First-principles data

HISS gives Ta6W5Al in C2/m a DOS within ~0.4 eV of E_F of 0.593 states/eV per atom.

AM05 predicts that trigonal Ti10Ga6C in P-31m has a DOS within ~0.4 eV of E_F of 0.928 states/eV per atom.

hybrid DFT (HSE06) predicts that neutral antisite Hf on the Ga sublattice (next to 8 Ga and 4 Hf) in tetragonal HfMoGa6 in P4/mmm (supercell size: 32 atoms) has a DOS within ~0.4 eV of E_F of 0.267 states/eV per atom.

hybrid DFT (HSE06) gives trigonal WMoCuAl9 in P312 a DOS within ~0.4 eV of E_F of 0.400 states/eV per atom.

r2SCAN+SOC gives Ca on the In site (6-fold site) in trigonal Ni2In3 in P-3m1 (1 of 18 replaced) a DOS within ~0.4 eV of E_F of 0.339 states/eV per atom.

DFT-LDA predicts that Sc2AgSi2 in P4/mbm has a DOS within ~0.4 eV of E_F of 0.496 states/eV per atom.

rVV10 predicts that Si on the Se site (site 2 of 3) in monoclinic ZrSe3 (zirconium triselenide) in P21/m (1 of 24 replaced) has a DOS within ~0.4 eV of E_F of 0.137 states/eV per atom.

DFT (r2SCAN) gives neutral antisite Au on the La sublattice (17-fold site) in triclinic La3Au8In3 in P-1 (supercell size: 28 atoms) a DOS within ~0.4 eV of E_F of 0.449 states/eV per atom.